According to SCAN+rVV10, a (101̄0) slab of Fe (iron) (No. 191) (slab thickness = 7.8 Å) (remark: doubtful) has a spin polarisation near the Fermi level of -53.25 %.
According to GGA-PBEsol, PtCo₃Rh₂Al₆ (No. 38) (remark: doubtful) has a spin polarisation near the Fermi level of 5.77 %.
According to r²SCAN, Be substituting for Ni in NiAl2O4 (I41/amd) (1 in 4) has a spin polarisation near the Fermi level of -99.98 %, a net spin moment of the cell of 6 μB and a largest spin moment on one atom of 1.678 μB.
At the SOGGA level, Pd_{Co} (13-fold site) in Ti₅Co₃ (No. 123) (1 out of 12) shows a spin polarisation near the Fermi level of 4.66 %.
According to GGA-PBEsol, the (100) surface of PrRu2P2 (I4/mmm) (8.1 Å film) has a spin polarisation near the Fermi level of 67.87 % and a largest spin moment on one atom of 2.047 μB.
At the vdW-DF2 level, a slab cut parallel to the (110) plane of LiCaCoH₆ (~9 Å thick, outermost H replaced by Br) (remark: doubtful) shows a spin polarisation near the Fermi level of 27.06 % and a largest spin moment on one atom of 0.570 μB.
According to r²SCAN, neutral v_{La} in LaCr₂Si₂C (No. 123) (24 atoms/cell) has a spin polarisation near the Fermi level of -3.78 % and a net spin moment of the cell of 11.7 μB.
At the MS0 level, Ca6FeN5 (P63/mcm) shows a spin polarisation near the Fermi level of 99.24 % and a largest spin moment on one atom of 2.333 μB.